With PET-OMAD-S (machine-learned potential), we obtain for Si2Ta2V [P4/mbm, tetragonal] a volume of 14.7 Å³/atom.
Calculations on Na2Ag2Br3I [P4/mmm] with PET-OMAD-S (machine-learned potential) yield a θ_D from the mean sound velocity of 169.2 K.